Simulation summary

Calculations on Pca2₁ HfO$_{2}$ with Ca on 6.25% and Nb on 12.5% of the cation sites (stress-free, single Hf$_{26}$Nb$_{4}$Ca$_{2}$O$_{64}$ special quasirandom structure, collective polarization reversal through the Pbcm intermediate with oxygen crossing the cation planes) with DFT (r2SCAN) (remark: not checked against measurements) yield a switching barrier E$_{b}$ of 158.7 meV per formula unit, a ΔE(reversed − initial), same dopant site occupancy of 2.6 meV per formula unit and a c-axis spontaneous polarization, half the polarization change on switching of 70.9 μC/cm².

Calculations on an ordered monolayer of the thiol C18H38S (R-SH → RS* + ½ H2, R = octadecyl) on clean β-Mo$_{2}$N(001) slab (Γ = 5.54 molecules nm⁻², 1/cell) with rev-vdW-DF2 (remark: this kind of calculation missed its lab check; r2SCAN+rVV10's magnetism here may be an artefact; such changes were mostly too negative) yield a work function difference (coated minus uncoated) of -0.72 eV.

With rev-vdW-DF2, we obtain for the band of the Ru-C stretch of CH bonded to two C, Pt and Ru (mixed with the skeletal bend at CH bonded to two C, Pt and Ru; 2 modes per cell) at the reacting site after the step Pt(MeCp)Me3 → C9H15Pt* + H* (Pt(MeCp)Me3 dissociates at a C-H bond of the ring's methyl) on bare Ru(0001) (1.0 nm² cell) (remark: such values missed their lab check in r2SCAN+rVV10; the product may have lower forms) a mean harmonic wavenumber weighted by IR intensity of 329 1/cm.

Calculations on an In atom (bonded to 4 O; 3.12 Å from the defect) at interstitial H (charge -1; as H on metal; nearest metals In at 1.7 Å, In at 2.3 Å, Ga at 3.0 Å, In at 3.1 Å and Ga at 3.1 Å) in amorphous indium gallium oxide with an atomic In:Ga ratio of 1:2 with DFT (r2SCAN) (remark: such values missed their lab check, which had only other elements; a learned potential made the glass; usually not the lowest form at this charge) yield a QCC C_Q for In-115 of -295 MHz and an EFG asymmetry parameter η of 0.82.

With LAK on r2SCAN geometries, we obtain for an O atom (bonded to 2 In and 1 Zn; to 2 In, 1 Ga and 1 Zn without the defect; 2.78 Å from the defect) at interstitial H (charge -1; as H on metal; nearest metals Ga at 1.7 Å, Zn at 1.7 Å, Ga at 2.4 Å, In at 2.9 Å and In at 2.9 Å) in amorphous In-Ga-Zn oxide (In:Ga:Zn = 3:2:1) (remark: such values missed their lab check; a learned potential made the glass; usually not the lowest form at this charge) a ¹⁷O quadrupole coupling constant (C_Q) of 3.54 MHz.

With PBEsol on r2SCAN+rVV10 geometries, we obtain for a free-standing (101) film of 4 cation layers cut from polar orthorhombic (Pca21) ZrO2 (polar axis c, bare) (remark: not checked against measurements; it may have no barrier to the lower form; only metastable) a vacuum level step across the film (positive-polarization side minus negative-polarization side) of -0.91 eV.

Calculations on the reaction Ga(C2H5)3(g) → Ga(C2H5)2* + C2H5* (dissociative adsorption; Ga(C2H5)2 goes to the As atom and C2H5 to the Al atom) at two bonded surface atoms (bare Al and bare As) on clean AlAs (110) (1.36 nm² simulation cell) with r2SCAN+rVV10 yield a transition-state interatomic distance of the Ga–As bond made in the reaction of 2.48 Å, a transition-state interatomic distance of the C–Al bond made in the reaction of 2.04 Å, a transition-state interatomic distance of the Ga–C bond broken in the reaction of 2.58 Å and a lower bound on the imaginary frequency of the transition state of 37 1/cm.

Calculations on substitutional erbium in cubic diamond (C) (defects of charge +1 at 1 × 10²⁰ cm⁻³, no scattering by free electrons or holes) with r2SCAN + T-matrix and Boltzmann transport (remark: this method missed its lab check on dopants that give free carriers; rough, as its electronic state depends on the k-points; its structure depends on the supercell's size) yield a mode-averaged phonon-defect scattering rate at ν = 4 THz of 870 ns⁻¹, a mode-averaged phonon-defect scattering rate at ν = 6 THz of 100 ns⁻¹, a mode-averaged phonon-defect scattering rate at ν = 8 THz of 62 ns⁻¹, a mode-averaged phonon-defect scattering rate at ν = 12 THz of 150 ns⁻¹, a mode-averaged phonon-defect scattering rate at ν = 16 THz of 200 ns⁻¹ and a mode-averaged phonon-defect scattering rate at ν = 24 THz of 170 ns⁻¹.

Calculations on the etch step H(g) → H (on the site's neighbour Ge), with the surface's Ge-Ge parted (the first reaction of H• near the Ge-Ge back bond of (*Ge)(*Si)(*SiH)GeH) on Si0.5Ge0.5(100)-(2×1), with one H on each dimer atom (near the site: one Ge that starts bonded to Si at 2.38, Ge at 2.44, Ge at 2.44 and Ge at 2.46 Å, 1.22 nm² cell) with r2SCAN+rVV10 (remark: one random arrangement of the alloy) yield a length of the newly formed Ge–H bond in the product of 1.57 Å.

Calculations on CHCHCCCH/CoSi$_{2}$(110) with mixed Co/Si termination with RPBE//rev-vdW-DF2 (remark: the same calculation in rev-vdW-DF2 missed its lab check; the surface itself rearranges) yield an energy of formation from CH$_{4}$(g) and H$_{2}$(g) of 7.61 eV.

Calculations on the gas-phase dissociative ionization e⁻ + NbCl4(SMe) → NbCl4 + SMe⁺ (rearranged) + 2 e⁻ with ωB97M-V//ωB97X-D3(BJ) (remark: not checked against measurements) yield a thermodynamic threshold (T = 0 K) of 9.74 eV.

With harmonic transition-state theory on optB88-vdW//rev-vdW-DF2, we obtain for Cl loss from Al(CH$_{3}$)$_{2}$Cl* to give Al(CH$_{3}$)$_{2}$* and Cl* on the Al-terminated (100) facet of RuAl already carrying 13.0 F adatoms per nm² (periodic surface cell of 1.07 square nanometres) (remark: the same calculation in rev-vdW-DF2 missed its lab check on clean surfaces' barriers; the surface itself rearranges; the layer rearranges into a higher form than its reference, and a lower one may exist; an adsorbed state may be short-lived; may be too fast, as any rise to the separated fragments isn't counted) a log10 of the forward rate constant in s⁻¹ at 200 °C of 7.6, a log10 of the forward rate constant in s⁻¹ at 300 °C of 8.4 and a log10 of the forward rate constant in s⁻¹ at 400 °C of 9.0.

Calculations on Y on Hf's site next to a vacancy of O in HfSiO4 (I41/amd) (in its lowest form at each charge) with hybrid DFT (HSE06) (remark: not checked against measurements) yield a charge-state transition level (+/-) referenced to the VBM of 3.67 eV, a d(E$_{T}$ − E$_{V}$)/dp, +1/-1 level of -11 meV/GPa and a pressure derivative of the (+1/-1) level depth below the conduction-band minimum of 36 meV/GPa.

Calculations on Si-Si bond oxidation by peracetic acid in water (Si cluster model Si(OH)$_{3}$-SiH$_{2}$F) (with 3 extra water molecules treated explicitly, 1 mol L⁻¹ etchant, oxidation via a multistep mechanism) with B3LYP-D4/C-PCM (remark: this method missed its lab check; a lower path may exist) yield a free-energy increase ΔG at 25 °C between the two states identified by ωB97M-V as setting the barrier of 44.3 kJ/mol.

Calculations on substitutional molybdenum on the aluminum site in corundum (Al$_{2}$O$_{3}$) (N↑ − N↓ equivalent to 1 μB at q = +2 and 2 μB at q = +1) with DFT (r2SCAN) (remark: from an extrapolated curve; such barriers missed their lab check, and real ones can be far lower) yield a classical thermal barrier for hole capture from the 1D configuration-coordinate model, starting charge state +1 of 0.08 eV.

With DD-RSH-CAM, we obtain for substitutional ruthenium on the gallium site in ordered Ga$_{0.25}$Al$_{0.75}$P (P$\bar{4}$3m, #215) (alloy with ordered site occupancies) a free-to-bound emission linewidth at room temperature (electron capture in charge state +1) of 0.29 eV.

Calculations on a Zn atom (bonded to 4 O; 2.72 Å from the defect) at an O vacancy holding two H (charge 0; as two H on metals; the missing O was bonded to 2 In and 1 Ga; nearest metals In at 1.8 Å, Ga at 2.0 Å, In at 2.9 Å, Zn at 3.1 Å and In at 3.3 Å) in amorphous multicomponent oxide with In, Ga and Zn cations in a mole ratio of 3:1:1 with DFT (r2SCAN) (remark: such values missed their lab check; a learned potential made the glass; includes a lasting rearrangement of the glass) yield a ⁶⁷Zn quadrupolar coupling constant C_Q of 18.8 MHz and an EFG asymmetry parameter η of 0.68.

Calculations on an O atom (bonded to 3 Ga; 3.57 Å from the defect) at an O vacancy (charge 0; the missing O was bonded to 2 In and 2 Ga; nearest metals In at 1.9 Å, Ga at 1.9 Å, Ga at 2.4 Å, In at 2.4 Å and In at 3.6 Å) in amorphous In-Ga-Zn oxide (In:Ga:Zn = 2:3:1) with DFT (r2SCAN) (remark: not checked against measurements; a learned potential made the glass; with the core hole its sign may differ) yield an O 1s XPS binding energy shift (initial-state approximation) referenced to the mean of all O sites in the defect-free film of 0.76 eV and an initial-state ΔBE(O 1s) vs. the same atom without the defect of 0.09 eV.

With rev-vdW-DF2//r2SCAN+rVV10, we obtain for the reaction In* + F* + iPrOH(g) → In(OiPr)* + HF(g) at a top In atom (originally bonded to 3 O and 3 F) on fluorinated bixbyite In2O3(111), with 3.4 F per nm² (1.78 nm² cell) (remark: not checked against measurements) a reaction energy of ligand uptake of -0.21 eV.

With HSE06 ΔSCF on r2SCAN+rVV10 geometries, we obtain for a Cl atom (bonded to Mo, and to 2 Zn of the surface) of intact adsorbed MoO2Cl2 on wurtzite ZnO(10$\bar{1}$0) face after fluorination to 11.9 F atoms per nm² (surface coverage 0.75 nm⁻²) (remark: not checked against measurements; the surface is metastable, as it has a lower form; partly dissociated, with a bond stretched by over 18%; at best metastable, as a reacted form is lower; a bond of the surface opens) a Cl 2p3/2 core-electron binding energy shift (ΔCEBE) relative to Cl bound to Mo in an isolated MoO$_{2}$Cl$_{2}$ molecule of -1.29 eV.

With PBE0-D3(BJ)/SMD//B3LYP-D4 with no outer waters, we obtain for the aqueous conversion of [GaF3(OH)(H2O)]⁻ (trigonal bipyramidal, singlet) to [GaF3(OH)]⁻ (tetrahedral, singlet) (water gained or lost referenced to the liquid) (remark: not checked against measurements) a standard free energy change ΔG° at 25 °C of -17.6 kJ/mol.

Calculations on the reaction Si-O + HF → Si-F + H-O of one molecule with one Si-O bond in a-La$_{2}$Si$_{2}$O$_{7}$ (for one 1.61 Å Si–O bond chosen for a low-energy transition state, attacked Si bonded to 4 O, leaving O bonded to 1 Si and 2 La at 121° and 125° to that bond) with PBE0-D3(BJ) on r2SCAN+rVV10 geometries (remark: barely checked against measurements; a learned potential made the glass; other bonds change too; probably about 0.2 eV too low, to judge by coupled cluster on molecules; the search is unsure in glasses with a metal; includes the molecule's move from another atom, where it may react more easily; next to no barrier is left with zero-point energy; the attacked bond doesn't fully break) yield an activation energy relative to the molecule's lowest-energy state next to the bond of 0.04 eV.

With LC-ωPBE, we obtain for an As dangling bond (backed by one As, one Ga and one In) near the interface of Al2O3 on As-terminated In0.5Ga0.5As(001) (1.3 Å into the In0.5Ga0.5As from interface 1, the upper As-terminated (001) face of In0.5Ga0.5As against Al2O3, total charge 0, reaction: among the atoms of As• + HCl, a step that breaks Al-O and Cl-H and forms As-H, Al-Cl, O-Al, O-Al, Al-O and Al-Cl) (remark: one path at one site in one model; may include a change elsewhere in the stack; not checked against measurements) a reaction energy ΔE$_{r}$ (E$_{FS}$ − E$_{IS}$) of -2.39 eV.

Calculations on dissolved Co in Ni2Al3 (P-3m1) (rich limits set by the pure elements or spontaneous vacancies, ignoring other compounds) with DFT (r2SCAN) (remark: this method missed its lab check; this route is in doubt) yield a Q (V_Al mechanism, equilibrium, Ni-rich, from the most stable site) of 3.30 eV and an Al-rich equilibrium activation enthalpy of diffusion via V_Al, with its most stable site as the zero of energy of 7.03 eV.